DFT results

Within r2SCAN+rVV10, the hexagonal AuSn(0001)/B2 VTc(111) interface is found to have a work of separation of 4.39 J/m², a shortest distance across of 2.69 Å and a contact potential of 0.68 eV. the tetragonal PbTiO3(100)/cubic Rb2Te(110) interface was studied in r2SCAN+rVV10, where its work of separation equals 0.72 J/m², its shortest distance across equals 2.69 Å and its interface dipole equals 1.90 eV. the hexagonal MoTe2(0001)/orthorhombic PbCl2(101) interface was studied in r2SCAN+rVV10, where its work of separation equals 0.26 J/m², its shortest distance across equals 3.42 Å and its interface dipole equals -0.31 eV. Within r2SCAN+rVV10, Fdd2 PdF4(110) on I-42d ZnSnP2(101) is found to have a work of separation of 3.38 J/m², a shortest distance across of 1.61 Å and an interface dipole of 3.60 eV. K(110)/rock salt-type BaO(001) was studied in r2SCAN+rVV10 (remark: this method failed a lab check: a work of adhesion's change between two substrates), where its work of separation equals 0.21 J/m², its work of adhesion (at most twice the metal's surface energy) equals 0.21 J/m² and its contact angle equals 55 degrees. Within r2SCAN+rVV10, the orthorhombic ScGe(010)/tetragonal Sn(100) interface is found to have a work of separation of 1.59 J/m², a shortest distance across of 2.99 Å and a contact potential of -1.20 eV. the tetragonal Si3Ge(110) [diamond structure (100)]/orthorhombic Y3TaO7(010) interface was studied in r2SCAN+rVV10, where its work of separation equals 0.94 J/m², its shortest distance across equals 1.65 Å and its interface dipole equals 0.81 eV. Tl(0001) on N-ended TaN(11−21) (ε-TaN structure) was studied in r2SCAN+rVV10, where its work of separation equals 1.15 J/m², its work of adhesion (at most twice the metal's surface energy) equals 0.94 J/m², its contact angle equals 0 degrees and its spacing equals 2.04 Å. Within r2SCAN+rVV10, the marcasite-type CuSe2(010)/orthorhombic Rb2ZnCl4(010) interface (remark: this method failed a lab check: work of separation) is found to have a work of separation of 0.27 J/m². Within r2SCAN+rVV10, Pt(001)/ilmenite-type ZnTiO3(0001) (remark: this method failed a lab check: a work of adhesion's change between two substrates) is found to have a work of separation of 1.24 J/m², a work of adhesion (at most twice the metal's surface energy) of 1.24 J/m² and a contact angle of 120 degrees. Within r2SCAN+rVV10, the MAX-phase Ti2AlN(0001)/orthorhombic YF3(010) interface (remark: this method failed a lab check: work of separation) is found to have a work of separation of 0.97 J/m². Within r2SCAN+rVV10, the tetragonal V5Si3(110)/α-Pt2Si(112) interface is found to have a work of separation of 3.89 J/m², a shortest distance across of 2.46 Å and a contact potential of -1.09 eV. Within r2SCAN+rVV10, the tetragonal ZnP2(001)/ε-ZnO2H2(101) interface is found to have a work of separation of 0.78 J/m², a shortest distance across of 1.96 Å and an interface dipole of 0.33 eV. the hexagonal perovskite Ba5Nb4O15(0001)/tetragonal SrHBr(001) interface was studied in r2SCAN+rVV10, where its work of separation equals 0.24 J/m², its shortest distance across equals 3.36 Å and its interface dipole equals -0.22 eV. Within r2SCAN+rVV10, P-3m1 CaZn2As2(0001) on F-43m GaAs(111)B is found to have a work of separation of 1.42 J/m², a shortest distance across of 2.44 Å and an interface dipole of 0.32 eV. Within r2SCAN+rVV10, the sillenite Bi12GeO20(110)/cubic RbGeI3(110) interface is found to have a work of separation of 0.27 J/m², a shortest distance across of 2.78 Å and an interface dipole of -0.68 eV.